First-principles data

Sr₂ZnAl₃(0 1 0) surface (#8) (t_film = 11.7 Å) was studied in vdW-DF-cx (remark: doubtful: it includes the strain energy of another functional's geometry), where its surface energy γ equals 1.02 J m-2. Ag₃ZnIn₃ (#194) was studied in r²SCAN, where its atomic volume equals 20.4 Å^3/atom. Within HSE03, the (100) surface of SrCu2SiS4 (I-42m) (6.1 Å film) is found to have a calculated E_g of 2.34 eV. Measurements on bulk SrCu2SiS4 (trigonal) find a band gap of 3.4 eV. Within HSE, Pd₅Se(1 0 0) surface (#12) (t_film = 15.4 Å) is found to have a workfunction of 5.22 eV. Within r²SCAN, S on the Se site (S_Se) in RbCo₂Se₂ (#139) (on 1 of 10 sublattice sites) (remark: doubtful: it relaxed to a cell whose proportions differ from the given one's by over 8%) is found to have a ΔE_sub of -0.40 eV. Within optPBE-vdW, a neutral In vacancy (site 1 of 4) in In4Ga4P7As (P1) (32-atom cell, from the pure elements) (remark: doubtful: it includes the strain energy of another functional's geometry) is found to have an E_form of 2.65 eV. Hf₂Zr₃C₅ (#12) was studied in GGA-PBEsol, where its bulk modulus B equals 242 GPa. HfGe₆C₇ (#44) was studied in r²SCAN, where its atomic volume equals 12.5 Å^3/atom.